HSE06 gives F on O's site next to Zr on Hf's site in monoclinic HfO2 in P21/c (in its lowest form at each charge) (remark: the supercell may bias an open shell's anisotropy; its two charges lie on unlike sites or axes; not checked against measurements) a thermodynamic transition level ε(+1/0) relative to the valence band maximum at a hydrostatic volumetric strain of -1.5% of 5.245 eV, a thermodynamic transition level ε(+1/0) relative to the valence band maximum at a hydrostatic volumetric strain of +1.5% of 5.155 eV, a Fermi level above E_V at which the stable charge state changes between +1 and 0, with -2% biaxial strain in the (001) plane of 5.295 eV, a Fermi level above E_V at which the stable charge state changes between +1 and 0, with +2% biaxial strain in the (001) plane of 5.118 eV, a (+1/0) charge transition level above the VBM at -1% strain under uniaxial stress along [100] of 5.247 eV and a (+1/0) charge transition level above the VBM at +1% strain under uniaxial stress along [100] of 5.134 eV. HSE06 predicts that a B(Si)-Cl(C) pair in 4H-SiC (energetically preferred configuration in each charge state) (remark: not checked against measurements) has a thermodynamic transition level ε(+2/+1) relative to the valence band maximum at a hydrostatic volumetric strain of -1.5% of 2.196 eV, a thermodynamic transition level ε(+2/+1) relative to the valence band maximum at a hydrostatic volumetric strain of +1.5% of 2.160 eV, a Fermi level above E_V at which the stable charge state changes between +2 and +1, with -2% biaxial strain in the (001) plane of 2.147 eV, a Fermi level above E_V at which the stable charge state changes between +2 and +1, with +2% biaxial strain in the (001) plane of 2.010 eV, an ε(+2/+1) − E_VBM for the lowest-energy orientation under [100] uniaxial stress at -1% strain of 2.127 eV and an ε(+2/+1) − E_VBM for the lowest-energy orientation under [100] uniaxial stress at +1% strain of 2.121 eV.